First-principles data

- α-quartz SiO2 (P3221), Al on Si's site next to interstitial F, charge +1, spin 1/2, about C1 symmetry, nucleus: O with 1 Si at 1.62 Å and 1 Al at 1.69 Å, 2.63 Å from the atom with the most spin: HSE (remark: a lower, rearranged state exists; HSE06, which gave the structure, may spread the hole too far) ¹⁷O A-tensor eigenvalue of smallest magnitude 28.7 MHz, ¹⁷O principal hyperfine coupling constant (middle by magnitude) 29.4 MHz, largest-magnitude principal value of the ¹⁷O hyperfine tensor -111 MHz, core-polarization contribution to the ¹⁷O isotropic hyperfine coupling constant 39.3 MHz
- baddeleyite-type hafnia, Sn_Hf-H_i, charge 0, spin 1/2, about C1 symmetry, nucleus: O with 3 Hf at 2.12 to 2.22 Å and 1 Sn at 2.34 Å, 2.34 Å from the atom with the most spin: HSE (remark: this charge is never the stable one) ¹⁷O A-tensor eigenvalue of smallest magnitude -41.0 MHz, ¹⁷O principal hyperfine coupling constant (middle by magnitude) -41.1 MHz, largest-magnitude principal value of the ¹⁷O hyperfine tensor -65.6 MHz, core-polarization contribution to the ¹⁷O isotropic hyperfine coupling constant 5.95 MHz
- sapphire (aluminum oxide), F_O-H_i, charge +1, spin 1/2, about C1 symmetry, nucleus: O with 4 Al at 1.87 to 1.97 Å and 1 H at 2.06 Å, 2.06 Å from the atom with the most spin: HSE (remark: this charge is never the stable one) ¹⁷O A-tensor eigenvalue of smallest magnitude -26.7 MHz, ¹⁷O principal hyperfine coupling constant (middle by magnitude) -26.7 MHz, largest-magnitude principal value of the ¹⁷O hyperfine tensor -52.7 MHz, core-polarization contribution to the ¹⁷O isotropic hyperfine coupling constant 6.40 MHz